Calculated properties

formula & symmetry & functional & d ln μ/d ln V of the magnetic moment μ & incompressibility K [GPa] \\
\hline
Co$_3$NiAs$_4$ (cobalt nickel arsenide) & #6 & DFT-r2SCAN & 2.31 & 150 \\
Zr-Ti-Co compound ZrTiCo$_{11}$ & #44 & DFT-r2SCAN & 0.72 & 190 \\